Calculations on an adlayer of C2H5 on W(110) (1.14 nm² cell) with r2SCAN+rVV10//rev-vdW-DF2 yield an E_form per adsorbate (mean, 0.9 nm⁻², reference states CH₄(g), H₂(g)) of 0.28 eV, an E_form per adsorbate (mean, 2.6 nm⁻², reference states CH₄(g), H₂(g)) of 0.37 eV, an E_form per adsorbate (mean, 3.5 nm⁻², reference states CH₄(g), H₂(g)) of 0.42 eV, an E_form per adsorbate (mean, 5.3 nm⁻², reference states CH₄(g), H₂(g)) of 0.55 eV, an E_form per adsorbate (mean, 6.1 nm⁻², reference states CH₄(g), H₂(g)) of 0.75 eV and an E_form per adsorbate (mean, 7.9 nm⁻², reference states CH₄(g), H₂(g)) of 1.08 eV.